Task: estimate the HISS result for an O vacancy with added NH near the interface of amorphous SiO2 on amorphous InGaZnO4 (1.2 Å into the amorphous InGaZnO4 from interface 2) (remark: one site in one model; the passivant doesn't stay bonded at the defect; the same calculation in HSE06 missed its lab check).
Answer: thermodynamic transition level ε(+2/0) relative to the valence band maximum of amorphous InGaZnO₄ 1.57 eV